Simulation summary

Calculations on a substitutional Pt impurity at the Mg site (Pt_Mg) in MgO (charge +1, spin 1/2, about D4h symmetry, nucleus: Pt with 6 O at 2.06 to 2.26 Å, part of the defect and with the most spin) with DFT-HSE06 (remark: transition-metal guests' couplings missed their lab check; much of the isotropic part may be the PAW potential's error; the orbital term is left out, and may be large) yield a smallest-magnitude principal value of the ¹⁹⁵Pt hyperfine tensor of 290 MHz, a middle-magnitude principal ¹⁹⁵Pt HFCC of -434 MHz, a largest-magnitude principal ¹⁹⁵Pt HFCC of -434 MHz and a ¹⁹⁵Pt isotropic hyperfine constant from core spin polarization of -1282 MHz.
Calculations on CO adsorbed on AlN(10-10) carrying a single NH2 on every top-layer Al and a single H on every top-layer N (molecular adsorption, coverage 1.08 nm⁻²) with RPBE-D3//r²SCAN+rVV10 (remark: not checked against measurements) yield an E_slab+ads − E_slab − E_ads,free of -0.18 eV.
With DFT-HSE06, we obtain for the Sc-N pair (Sc_Ga–N_i) in GaN (total spin moment of 1 μB in the +2 charge state and 2 μB in the +1 charge state) a mass-weighted atomic displacement between the relaxed +2 and +1 charge states of 3.40 amu^½ Å and a largest atomic displacement between the +2 and +1 charge states of 0.51 angstrom.
Calculations on an In atom (neighbours O at 2.07, 2.09, 2.09, 2.13 and 2.27 Å; nearest metal Zn at 3.03 Å; 2.8 Å from the defect) at interstitial H (charge +1; as a hydroxyl; nearest metals Zn at 2.4 Å, Zn at 2.5 Å, Zn at 2.7 Å, In at 2.8 Å and Zn at 3.0 Å) in amorphous In-Zn oxide (In:Zn = 1:3) with HSE06 on r²SCAN geometries (remark: such values missed their lab check, which had only other elements; a learned potential made the glass) yield a quadrupole coupling constant C_Q of ¹¹⁵In of 312 MHz and a η (EFG) of 0.36.
Calculations on a substitutional Ag impurity at the Mg site (Ag_Mg) in ordered Mg0.5Zn0.5Se (space group P-4m2) (chemically ordered alloy) with r²SCAN+rVV10 yield an Ag–Se nearest-neighbour bond length for charge 0 of 2.57 angstrom, a Δr(Ag) from the lattice site, q = 0 of 0.03 angstrom, an Ag–Se nearest-neighbour bond length for charge -1 of 2.62 angstrom and a Δr(Ag) from the lattice site, q = -1 of 0.01 angstrom.
With CCSD(T)//ωB97X-D3(BJ), we obtain for the exchange reaction CoCl2(g) + SiH2I2(g) → CoClI(g) + SiH2ClI(g) (remark: not checked against measurements; its basis overbinds saddles with such heavy atoms, so the barrier is probably too low) a ΔH‡(298 K) from separated reactants on the quartet surface of 6.5 kJ mol⁻¹.
With HISS, we obtain for an N dangling bond (backed by two Ga and one Al) near the interface of Si3N4 on the polar faces of Al0.25Ga0.75N (0.9 Å into the Al0.25Ga0.75N from interface 2, the N face, (000-1), of Al0.25Ga0.75N against Si3N4, total charge +1, reaction: N-H + H on an anion → bare N + H2) (remark: one path at one site in one model; a lower spin state wasn't relaxed; not checked against measurements) an Ea (forward) of 6.06 eV.
With r²SCAN with semicore states, we obtain for a Zn atom (bonded to 4 O at 1.94 to 2.11 Å) in non-crystalline Ga-Zn oxide of metal composition Ga:Zn = 1:1 (quenched sample no. 3, free of defects) (remark: such values missed their lab check; a learned potential made the glass; the sign means little, as η is near 1) a QCC C_Q for Zn-67 of -29.9 MHz.
With RPBE, we obtain for an isolated Ni adatom at the A-type step (square microfacet) of Ir(111) (remark: functionals disagree on its spin) a ΔE(terrace → step foot) of -0.956 eV.
With DFT-HSE06, we obtain for the Mg-H pair (Mg_B–H_i) in zinc-blende BN (charge -1, spin 1/2, about C3v symmetry, nucleus: N with 4 B at 1.54 to 1.61 Å, 1.83 Å from the atom with the most spin, mean of 3 alike) (remark: this charge is never the stable one) an isotropic ¹⁴N hfcc of 23.9 MHz, a ¹⁴N anisotropic hyperfine constant b (A∥ = a + 2b) of 3.06 MHz, an e²Qq/h (¹⁴N) of 0.24 MHz, a quadrupole asymmetry parameter of 0.41, a site spin magnetisation (Voronoi-cell integration) of 0.053 electrons and an integrated s spin density inside the atomic PAW sphere of 0.008 electrons.
Calculations on an O atom (bonded to 1 In and 2 Ga; 2.90 Å from the defect) at an O vacancy with one H 2.7 Å away (charge -1; as H on metal; the missing O was bonded to 2 In and 1 Zn; the metals nearest to the vacant site are Zn at 1.7 Å, In at 1.7 Å, In at 2.3 Å, Zn at 3.2 Å and In at 3.3 Å) in low-density a-InGaZnO4 (ρ = 5.53 g/cm³) with DFT-r2SCAN (remark: not checked against measurements; a learned potential made the glass; metals trap two of the electrons, and in HSE06 such forms are almost never as stable as charge +1; without the cell's charged background, about 0.2 eV higher per unit of positive charge; with the core hole its sign may differ) yield an initial-state contribution to the O 1s binding energy shift from the average over O atoms in the defect-free film of 0.45 eV and an O 1s binding energy shift in the initial-state approximation, relative to the same atom without the defect of -0.07 eV.
With rev-vdW-DF2, we obtain for the band of the O-H stretch of OH bonded to two Al (the lower in wavenumber of 2 such; 3 modes per cell) at the reacting site before the step Ru(dmbd)(CO)3 → Ru(dmbd)(CO)2* + CO (dmbd = 2,3-dimethylbutadiene) on hydroxylated α-Al2O3(0001), with 15.3 bridging OH per nm² (1.4 nm² cell) (remark: such values missed their lab check in r2SCAN+rVV10) a harmonic freq. (intensity-weighted avg.) of 3672 1/cm.